Simulation summary

Calculations on the band of the bend of OH bonded to Hf and Si (mixed with the Si-O stretch of OH bonded to Si; bend of OH bonded to Si; 2 modes per cell) at the reacting site before the step Hf-O-H* + Zr(NMe2)4 → Hf-O-Zr(NMe2)3* + HNMe2 (earlier: HfCl4 binds at O-H and loses Cl as HCl, then H2O replaces the grafted group's Cl with OH, releasing HCl (three times)) on α-cristobalite SiO2(101) slab bearing 4.9 single silanols (≡Si-OH) per square nanometer of surface (in-plane cell area of 1.6 nm²) with PBEsol (remark: not checked against measurements; rough, from few k-points) yield an integrated IR absorption intensity per cell, summed over both in-plane polarisations of 430 km/mol.